Task: estimate the r2SCAN result for Os₄TaTi₅ [No. 123].
Answer: Im ε_inter at ħω = 3 eV 32 and Im ε_inter at ħω = 5 eV 15

Task: estimate the r2SCAN result for Pd₃Zr₂Mg₂ [No. 160].
Answer: Im ε_inter at ħω = 0.5 eV 81, Im ε_inter at ħω = 0.75 eV 82, Im ε_inter at ħω = 1 eV 44, Im ε_inter at ħω = 1.25 eV 24, Im ε_inter at ħω = 1.5 eV 16 and Im ε_inter at ħω = 2 eV 16

Task: estimate the r2SCAN result for AlCu₄S₄ [No. 121].
Answer: Im ε_inter at ħω = 3 eV 2.7 and Im ε_inter at ħω = 5 eV 9.4

Q: What does r2SCAN give for Ga₆IrCa₂ [No. 12]?
A: The Im ε_inter at ħω = 0.5 eV is 36, the Im ε_inter at ħω = 0.75 eV is 32, the Im ε_inter at ħω = 1 eV is 39, the Im ε_inter at ħω = 1.25 eV is 40, the Im ε_inter at ħω = 1.5 eV is 33 and the Im ε_inter at ħω = 2 eV is 28.

Q: What does r2SCAN give for Pt₂MgO₆ [No. 162]?
A: The Im ε_inter at ħω = 3 eV is 3.3 and the Im ε_inter at ħω = 5 eV is 5.3.

Q: What does r2SCAN give for Mg2PdBi [P4/mmm]?
A: The Im ε_inter at ħω = 3 eV is 5.6 and the Im ε_inter at ħω = 5 eV is 5.2.

Q: What does r2SCAN give for Ag₂Pt₇La₃ [No. 166]?
A: The Im ε_inter at ħω = 0.5 eV is 77, the Im ε_inter at ħω = 0.75 eV is 55, the Im ε_inter at ħω = 1 eV is 42, the Im ε_inter at ħω = 1.25 eV is 29, the Im ε_inter at ħω = 1.5 eV is 28 and the Im ε_inter at ħω = 2 eV is 25.

Q: What does r2SCAN give for ScZr2NiAg2Al3 [Amm2]?
A: The Im ε_inter at ħω = 3 eV is 13 and the Im ε_inter at ħω = 5 eV is 9.4.